Computed values

We ran r²SCAN on HSE06 geometries on the vacancy–H complex (V_Si–Hᵢ) in 3C-SiC (3C polytype, charge 0, spin 3/2, about C3v symmetry, nucleus: H with 1 C at 1.10 Å, part of the defect, 2.54 Å from the atom with the most spin) (remark: a state with opposed spins is lower; not HSE06's ground state) and found that its A_iso(¹H) is 5.86 MHz, its electron–nuclear dipolar coupling A_dip of ¹H (A∥ = A_iso + 2A_dip) is 2.90 MHz and its integrated spin magnetization in the atom's Voronoi volume is 0.089 electrons.
We ran HSE06 hybrid DFT on the H–H complex (Hᵢ–Hᵢ) in monoclinic HfO₂ (charge +1, spin 1/2, about C1 symmetry, nucleus: H with 1 O at 0.98 Å and 1 Hf at 2.37 Å, part of the defect, 2.37 Å from the atom with the most spin) (remark: this charge is never the stable one) and found that its A_iso(¹H) is 6.93 MHz, its electron–nuclear dipolar coupling A_dip of ¹H (A∥ = A_iso + 2A_dip) is 2.08 MHz, its integrated spin magnetization in the atom's Voronoi volume is 0.011 electrons and its s contribution to the site's PAW-sphere spin magnetisation is 0.002 electrons.
We ran r²SCAN on HSE06 geometries on the H–H complex (Hᵢ–Hᵢ) in hexagonal BN (at the measured lattice, charge -1, spin 1/2, about C2h symmetry, nucleus: H with 1 H at 0.97 Å and 1 B at 1.41 Å, part of the defect and with the most spin, mean of 2 alike) (remark: this charge is never the stable one) and found that its A_iso(¹H) is 305 MHz, its electron–nuclear dipolar coupling A_dip of ¹H (A∥ = A_iso + 2A_dip) is 20.5 MHz and its integrated spin magnetization in the atom's Voronoi volume is 0.201 electrons.
When C on O's site next to interstitial H in monoclinic ZrO2 (P21/c) (charge 0, spin 1/2, on the O site with 3 Zr at a mean 2.09 Å, about C1 symmetry, nucleus: H with 1 C at 1.10 Å and 1 Zr at 2.25 Å, part of the defect, 1.1 Å from the atom with the most spin) is calculated with HSE06 hybrid DFT (remark: this charge is never the stable one), the A_iso(¹H) is -36.6 MHz, the electron–nuclear dipolar coupling A_dip of ¹H (A∥ = A_iso + 2A_dip) is -15.9 MHz, the integrated spin magnetization in the atom's Voronoi volume is 0.064 electrons, the s contribution to the site's PAW-sphere spin magnetisation is -0.009 electrons and the PAW-sphere p spin population of the atom is 0.006 electrons.
When Ge on Al's site next to interstitial H in alpha-Al2O3 (R-3c) (charge +1, spin 1/2, about C1 symmetry, nucleus: H with 1 O at 0.99 Å, part of the defect, 3.37 Å from the atom with the most spin) is calculated with PBEsol on HSE06 geometries (remark: this charge is never the stable one), the A_iso(¹H) is 35.9 MHz, the electron–nuclear dipolar coupling A_dip of ¹H (A∥ = A_iso + 2A_dip) is 2.42 MHz and the integrated spin magnetization in the atom's Voronoi volume is 0.013 electrons.
We ran HSE06 hybrid DFT on the B–H complex (B_Si–Hᵢ) in sinoite (Si₂N₂O) (charge -1, spin 1/2, about C1 symmetry, nucleus: H with 2 O at 2.29 to 2.49 Å and 2 N at 2.59 to 2.63 Å, part of the defect and with the most spin) (remark: this charge is never the stable one) and found that its A_iso(¹H) is 1414 MHz, its electron–nuclear dipolar coupling A_dip of ¹H (A∥ = A_iso + 2A_dip) is -1.66 MHz, its integrated spin magnetization in the atom's Voronoi volume is 0.855 electrons and its s contribution to the site's PAW-sphere spin magnetisation is 0.378 electrons.
We ran r²SCAN on HSE06 geometries on the vacancy–H complex (V_Si–Hᵢ) in diamond cubic Si (Fd-3m) (charge 0, spin 1/2, about Cs symmetry, nucleus: H with 1 Si at 1.49 Å, part of the defect, 2.85 Å from the atom with the most spin) and found that its A_iso(¹H) is 2.22 MHz, its electron–nuclear dipolar coupling A_dip of ¹H (A∥ = A_iso + 2A_dip) is 3.81 MHz and its integrated spin magnetization in the atom's Voronoi volume is 0.047 electrons.
We ran r²SCAN on HSE06 geometries on the Fe–H complex (Fe_Ga–Hᵢ) in β-Ga₂O₃ (charge +1, spin 5/2, on the Ga site with 6 O at a mean 2.00 Å, about Cs symmetry, nucleus: H with 1 O at 1.05 Å, part of the defect, 2.49 Å from the atom with the most spin) and found that its A_iso(¹H) is -0.27 MHz, its electron–nuclear dipolar coupling A_dip of ¹H (A∥ = A_iso + 2A_dip) is 4.46 MHz and its integrated spin magnetization in the atom's Voronoi volume is 0.002 electrons.
When the vacancy–H complex (V_Ga–Hᵢ) in wurtzite GaN (P6₃mc) (charge 0, spin 1, about Cs symmetry, nucleus: H with 1 N at 1.03 Å, part of the defect, 2.73 Å from the atom with the most spin) is calculated with DD-PBE0 on HSE06 geometries, the A_iso(¹H) is 0.54 MHz, the electron–nuclear dipolar coupling A_dip of ¹H (A∥ = A_iso + 2A_dip) is -1.41 MHz and the integrated spin magnetization in the atom's Voronoi volume is 0.009 electrons.
We ran DD-PBE0 on HSE06 geometries on P on Si's site next to interstitial H in α-quartz SiO2 (P3221) (charge +1, spin 1/2, about C1 symmetry, nucleus: H with 1 O at 0.96 Å, part of the defect, 3.22 Å from the atom with the most spin) (remark: this charge is never the stable one) and found that its A_iso(¹H) is -0.01 MHz, its electron–nuclear dipolar coupling A_dip of ¹H (A∥ = A_iso + 2A_dip) is 1.32 MHz and its integrated spin magnetization in the atom's Voronoi volume is 0.001 electrons.